First-principles data

At the r2SCAN meta-GGA level, an O vacancy near the interface of amorphous HfO2 on amorphous SiO2 (0.6 Å into the amorphous HfO2 from interface 2, total charge 0, reaction: the O vacancy + H2 → 2 H on its cations) (remark: one path at one site in one model; not checked against measurements) shows a forward barrier of 0.37 eV, a reverse barrier of 2.08 eV and a reaction energy (final less initial state) of -1.71 eV.
At the HSE06 hybrid DFT level, vacant O site near the boundary between non-crystalline La<sub>2</sub>O<sub>3</sub> and non-crystalline HfO<sub>2</sub> (0.5 Å into the amorphous La2O3 from interface 1, total charge 0, reaction: the O vacancy + H2 → 2 H on its cations) (remark: one path at one site in one model; the start was held apart, and is no minimum; the H2 is bound to the site; a doubtful saddle; no saddle lies above both ends; not checked against measurements) shows a forward barrier of 0.00 eV.
At the r2SCAN meta-GGA level, an N dangling bond (backed by two Si) near the interface of nitrided SiO2 on Si0.75Ge0.25(110) strained to Si (0.3 Å into the amorphous SiO2 from interface 2, total charge 0, reaction: N-H → bare N + H on a nearby anion) (remark: one path at one site in one model; not checked against measurements) shows a forward barrier of 2.31 eV, a reverse barrier of 0.04 eV and a reaction energy (final less initial state) of 2.27 eV.
At the HISS level, V_O defect in the interface region of Al<sub>2</sub>O<sub>3</sub> on Al<sub>0.25</sub>Ga<sub>0.75</sub>N(0001) (4.7 Å into the amorphous Al2O3 from interface 2, the N face, (000-1), of Al0.25Ga0.75N against Al2O3, total charge +1, reaction: H in the O vacancy → the vacancy + H on a nearby anion) (remark: one path at one site in one model; not checked against measurements) shows a forward barrier of 3.40 eV, a reverse barrier of 0.35 eV and a reaction energy (final less initial state) of 3.05 eV.
At the HISS level, a normal Si-Si bond in the near-interface region of SiO<sub>2</sub> on (001)-oriented Si (model 3) (1.6 Å into the Si from interface 1, total charge 0, reaction: Si-Si + HCl → Si-Cl + H-Si) (remark: one path at one site in one model; more than one step, with one saddle converged; not checked against measurements) shows a forward barrier of 1.65 eV and a reverse barrier of 1.16 eV.
At the r2SCAN+rVV10 level, an O vacancy near the interface of SiO<sub>2</sub> on strain-relaxed Si<sub>0.25</sub>Ge<sub>0.75</sub>(001) (1.4 Å into the amorphous SiO2 from interface 1, total charge 0, reaction: Si-Si + H2 → Si-H + H-Si) (remark: one path at one site in one model; the reactants have a lower arrangement; not checked against measurements) shows a forward barrier of 2.54 eV.
At the RPBE level, an As DB [one Al, one Ga, one In back-bonded] near the Al<sub>2</sub>O<sub>3</sub>/As-terminated In<sub>0.5</sub>Ga<sub>0.5</sub>As(001) interface (1.1 Å into the In0.5Ga0.5As from interface 1, the upper As-terminated (001) face of In0.5Ga0.5As against Al2O3, total charge 0, reaction: among the atoms of As-H + HF, a step that breaks As-H, Al-O and F-H and forms As-As, O-Al, O-Al, Al-O, Al-O and H-H) (remark: one path at one site in one model; a more direct path may be much lower; an end point may not be fully relaxed; may include a change elsewhere in the stack; no saddle lies above both ends; not checked against measurements) shows a forward barrier of 0.00 eV and a reverse barrier of 1.61 eV.
According to HSE06 hybrid DFT, a regular germanium-germanium bond close to the Ge(001)/nitrided GeO<sub>2</sub> interface (1.1 Å into the Ge from interface 2, total charge 0, reaction: among the atoms of Ge-Ge + NH3, a step that breaks Ge-N, Ge-Ge and N-H and forms Ge-H, Ge-H, Ge-O and Ge-N) (remark: one path at one site in one model; a more direct path may be much lower; an end point may not be fully relaxed; more than one step, with one saddle converged; the path dips below its start; not checked against measurements) has a forward barrier of 1.87 eV.
At the HSE06 hybrid DFT level, intact Zn–O bond near the amorphous HfO<sub>2</sub>/amorphous InGaZn<sub>4</sub>O<sub>7</sub> interface (1.9 Å into the amorphous InGaZn4O7 from interface 2, total charge 0, reaction: Zn-O + H2O → Zn-OH + H-O) (remark: one path at one site in one model; the top is that of the reactants' approach, before the bond breaks; not checked against measurements) shows a forward barrier of 0.82 eV and a reverse barrier of 0.36 eV.
At the r2SCAN meta-GGA level, an N-Ga2Al dangling bond near the polar Al<sub>0.25</sub>Ga<sub>0.75</sub>N/Si<sub>3</sub>N<sub>4</sub> interfaces (0.8 Å into the Al0.25Ga0.75N from interface 2, the N face, (000-1), of Al0.25Ga0.75N against Si3N4, total charge 0, reaction: N-H → bare N + H on a nearby anion) (remark: one path at one site in one model; not checked against measurements) shows a forward barrier of 1.72 eV, a reverse barrier of 0.84 eV and a reaction energy (final less initial state) of 0.88 eV.
According to r2SCAN+rVV10, V_O defect in the interface region of HfSiO<sub>4</sub> on Si(001) (0.4 Å into the amorphous HfSiO4 from interface 1, the upper (001) face of Si against HfSiO4, total charge 0, reaction: the O vacancy + H2 → 2 H on its cations) (remark: one path at one site in one model; not checked against measurements) has a forward barrier of 0.75 eV, a reverse barrier of 0.97 eV and a reaction energy (final less initial state) of -0.22 eV.
At the HISS level, an In dangling bond with two P and one O back bonds near the interface between HfO<sub>2</sub> and In-terminated InP(001) (0.9 Å into the InP from interface 2, the lower cation-terminated (001) face of InP against HfO2, total charge 0, reaction: In-H → bare In + H in a nearby bond) (remark: one path at one site in one model; the bonds that change differ from those named; not checked against measurements) shows a forward barrier of 2.08 eV.
According to HSE06 hybrid DFT, a regular Al-O bond near the interface of orthorhombic HfO<sub>2</sub>(100) on amorphous Al<sub>2</sub>O<sub>3</sub> (1.1 Å into the amorphous Al2O3 from interface 1, total charge 0, reaction: Al-O + H2 → Al-H + H-O) (remark: one path at one site in one model; an end point may not be fully relaxed; may include a change elsewhere in the stack; not checked against measurements) has a forward barrier of 0.62 eV, a reverse barrier of 0.50 eV and a reaction energy (final less initial state) of 0.12 eV.
At the HSE06 hybrid DFT level, a regular Si-O bond near the interface of amorphous La2O3 on amorphous SiO2 (2.7 Å into the amorphous SiO2 from interface 1, total charge 0, reaction: Si-O + HCl → Si-Cl + H-O) (remark: one path at one site in one model; may include a change elsewhere in the stack; not checked against measurements) shows a forward barrier of 3.02 eV, a reverse barrier of 3.62 eV and a reaction energy (final less initial state) of -0.60 eV.
According to r2SCAN+rVV10, regular Si–O bond, near-interface, SiO<sub>2</sub> on 4H-SiC polar faces (1.7 Å into the amorphous SiO2 from interface 1, the Si face, (0001), of 4H-SiC against SiO2, total charge 0, reaction: among the atoms of Si-O + HF, a step that breaks F-H and forms Si-F and O-H) (remark: one path at one site in one model; a more direct path may be much lower; not checked against measurements) has a forward barrier of 1.08 eV and a reverse barrier of 0.18 eV.
At the r2SCAN meta-GGA level, Si dangling bond back-bonded to one Ge, one O and one Si near the interface of HfO<sub>2</sub>/SiO<sub>2</sub> on Si<sub>0.75</sub>Ge<sub>0.25</sub>(001) pseudomorphically strained to Si (0.6 Å into the Si0.75Ge0.25 from interface 1, the upper (001) face of Si0.75Ge0.25 against SiO2, total charge 0, reaction: Si-F → bare Si + F in a nearby bond) (remark: one path at one site in one model; the bonds that change differ from those named; a higher saddle may be missing; more than one step, with one saddle converged; a lower spin state wasn't relaxed; not checked against measurements) shows a forward barrier of 2.88 eV and a reverse barrier of 0.60 eV.